DFT results

β-Si3N4, antimony-on-nitrogen substitution (Sb_N), on the N site with 3 Si neighbours at a mean 1.74 Å, net spin 1 μB at charge +3 and 0 μB at charge +2, in a metastable form at charge +2 | HSE06 (remark: it has rearranged away from the named sites) | mass-weighted displacement ΔQ between the charge states (+3/+2): 2.08 amu^½ Å | largest displacement of an atom between the charge states (+3/+2): 0.16 Å
TiN(111)/orthorhombic Hf0.5Zr0.5O2/TiN(111) stack with 5.6 additional O atoms per nm², Al on Ti's site (in the electrode's outer plane that the polarization points towards; nearest its centre are Al at 0.0 Å, O at 1.9 Å and O at 1.9 Å) in a stack | PBEsol on r2SCAN geometries (remark: atoms' shifts narrowly missed their lab check; one small model of the interface; the oxide has a head-to-head domain wall) | initial-state Ti 2p binding-energy shift caused by the defect (mean over 3 atoms 3.0 Å from the defect's centre, the higher in value of 2 sorts there): 0.11 eV | initial-state Ti 2p binding-energy shift caused by the defect (mean over 5 atoms 3.1 Å from the defect's centre): -0.03 eV | initial-state Hf 4f binding-energy shift caused by the defect (one atom 3.2 Å from the defect's centre): 0.10 eV
the reaction Si3H8* → SiH3SiHSiH3* + H* on Ni/Si-terminated NiSi(010) (axes b < a < c) | harmonic transition-state theory on rev-vdW-DF2 (remark: this method missed its lab check on barriers; further bonds break past the saddle) | log10 of the reaction probability per collision from the gas (300 °C): 0.0
clean Mo(110) surface, reaction [C6H17N2Si]* + Ru(tmm)(CO)3 → [C6H17N2Si]Ru(tmm)(CO)2* + CO (Ru(tmm)(CO)3 = tricarbonyl(trimethylenemethane)ruthenium) at a full inhibitor layer of bis(dimethylamino)dimethylsilane (bound by SiMe2(NMe2)2 → SiC6H17N2* + ½ H2; 2.0 per nm²), 1.54 nm² cell | rev-vdW-DF2//r2SCAN+rVV10 (remark: not checked against measurements; from a constrained structure, not a true saddle; the true top may be higher) | transition-state energy (relative to the separated reactants): 1.63 eV | activation barrier (from the adsorbed state): 2.01 eV
loss of one H atom from adsorbed CH3CHCH2 to the surface, forming CH3CHCH* and H*, on Al-terminated CuAl2(001) (θ phase) | harmonic transition-state theory on optB88-vdW//rev-vdW-DF2 (remark: the same calculation in rev-vdW-DF2 missed its lab check on barriers) | log10 of the forward rate constant in s⁻¹ (200 °C): -0.3 | log10 of the forward rate constant in s⁻¹ (300 °C): 2.0 | log10 of the forward rate constant in s⁻¹ (400 °C): 3.7 | log10 of the backward rate constant in s⁻¹ (300 °C, per site at unit coverages): 1.0 | log10 of the reaction probability per collision from the gas (300 °C): -5.6
La2Ni3 in Cmce, r2SCAN structure, axes a < c < b | r2SCAN + Boltzmann transport with a constant mean free path (remark: not checked against measurements) | transverse orbital magnetoresistance Δρ/ρ (averaged over three axes, with field times mean free path at 100 T nm): 2.2 % | transverse orbital magnetoresistance Δρ/ρ (averaged over three axes, with field times mean free path at 1000 T nm): 58 % | longitudinal orbital magnetoresistance Δρ/ρ (averaged over three axes, with field times mean free path at 100 T nm): 0.96 % | longitudinal orbital magnetoresistance Δρ/ρ (averaged over three axes, with field times mean free path at 1000 T nm): 18 %
isolated Au atom on a single MoS2 layer, unreacted with the surface | HSE06+D3(BJ)//r2SCAN+rVV10 (remark: the same calculation in r2SCAN+rVV10 missed its lab check) | binding energy against the free atom (positive if bound): 0.94 eV
2H-AlN, nickel-on-aluminum substitution (Ni_Al) | HSE06 (remark: this method missed its lab check on levels) | emission width at 300 K (electron capture at charge 0): 0.61 eV
Si30C10O55H30 supercell representing OSG (SiCOH) with 1 terminal methyl per 3 Si, one H2O molecule, at one cell's lowest site, centred 2.59 Å from the nearest atom of the undisturbed glass, closest contact H to O 2.01 Å | r2SCAN+rVV10 (remark: not checked against measurements; the glass is a bond-switching model) | solution energy (from the free gas, negative if bound): -0.55 eV | zero-point correction to the solution energy: 0.08 eV
CH3I/Cu(111) | detailed balance with unit sticking on rev-vdW-DF2 (remark: this method missed its lab check on binding energies) | log10 of the desorption rate constant in s⁻¹ (200 °C): 9.1 | log10 of the desorption rate constant in s⁻¹ (300 °C): 10.0 | log10 of the desorption rate constant in s⁻¹ (400 °C): 10.6
amorphous In-Zn mixed oxide with a molar In-to-Zn ratio of 1:1, O atom (neighbours In at 2.02 Å (which has 4 O), In at 2.04 Å (5 O), In at 2.27 Å (6 O)), defect-free, quenched sample 2, 1 eV broadening, energy scale calibrated to ZnO's measured peak | r2SCAN with half a core hole (remark: not checked against measurements; a learned potential made the glass) | peak cross-section of the O K-edge absorption (1st of 4 peaks): 0.95 Mb | peak cross-section of the O K-edge absorption (2nd of 4 peaks): 0.73 Mb | peak cross-section of the O K-edge absorption (3rd of 4 peaks): 0.88 Mb | peak cross-section of the O K-edge absorption (4th of 4 peaks): 0.43 Mb
diamond cubic Si, vacancy–fluorine defect pair (V_Si–F_i), charge 0, spin 1/2, about Cs symmetry, nucleus: Si with 4 Si at 2.35 to 2.36 Å, 5.82 Å from the atom with the most spin | r2SCAN on HSE06 geometries (remark: the isotropic part lacks core polarization) | isotropic ²⁹Si hyperfine coupling a: -21.7 MHz | axial ²⁹Si hyperfine coupling b (A∥ = a + 2b): -2.06 MHz
layered hexagonal Al0.67Sc0.33N doped with 16.7 cat% Ga, held flat, clamped to the wurtzite phase's (0001) plane at -2% biaxial strain, one quasi-random Al24Sc16Ga8N48 cell | LDA (remark: not checked against measurements) | lattice constant a: 3.184 Å | lattice constant c: 4.607 Å
OH-terminated a-MoO3 (4.1 OH/nm²) as a model for molybdenum native oxide, reaction OH* + BuPO3H2 → O2P(OH)Bu* + H2O (BuPO3H2 = butylphosphonic acid), 1.46 nm² cell | HSE06-D3(BJ)//r2SCAN+rVV10 (remark: not checked against measurements; one patch of a glass that a learned potential made; the path is probably at a poor site) | reaction energy (from the separated reactants to the adsorbed products): -1.41 eV | reaction energy (from the separated reactants to the separated products): -0.38 eV | desorption energy of the gaseous product: 1.03 eV
BaTiO3 with the perovskite structure, (110) film at +2% biaxial strain, space group Cm | r2SCAN+rVV10 (remark: not checked against measurements) | share of O in the valence band edge: 0.99 | share of Ti in the conduction band edge: 0.88 | share of O in the conduction band edge: 0.10
monoclinic HfZrO4 (hafnium zirconium oxide) in No. 7, interstitial nitrogen (N_i), polar orthorhombic phase, Hf and Zr in alternate (001) planes, charge -2, spin 1/2, about C1 symmetry, nucleus: O with 2 Zr at 2.03 to 2.61 Å and 2 Hf at 2.08 to 2.15 Å, 2.55 Å from the atom with the most spin | HSE06 (remark: this charge is never the stable one) | principal ¹⁷O hyperfine value (smallest in size): -7.42 MHz | principal ¹⁷O hyperfine value (middle in size): -7.63 MHz | principal ¹⁷O hyperfine value (largest in size): -19.6 MHz | core-polarization part of the isotropic ¹⁷O hyperfine coupling: 2.97 MHz